Simulation summary

Formula, Case, Theory, Zr-F distance (bond that the reaction breaks) [Å], Zr-F Mayer bond order (bond that the reaction breaks), Si-H distance (bond that the reaction breaks) [Å], Si-H Mayer bond order (bond that the reaction breaks), Zr-H distance (bond that the reaction forms) [Å], Zr-H Mayer bond order (bond that the reaction forms)
the product complex of the gas-phase ligand exchange ZrH3F + SiH4 → ZrH4 + SiH3F, singlet, ωB97X-D3(BJ), 3.81, 0.03, 3.56, 0.00, 1.85, 0.97